Computed values

ωB97M-V/SMD//B3LYP-D4 with no outer waters predicts that [MoOF(OH)₃(H₂O)]- (solvent: water) (distorted octahedral geometry, doublet spin state) has an intrinsic atomic orbital partial charge on molybdenum of 1.82 e, a partial charge of the coordinated fluorine atom in the intrinsic atomic orbital basis of -0.65 e, a ⟨q_IAO⟩ of the OH ligands of -0.53 e, an IAO-derived charge on the oxo (=O) ligand of -0.65 e, an IAO charge on the water ligand of 0.06 e and an IAO charge on the most positive H of 0.416 e.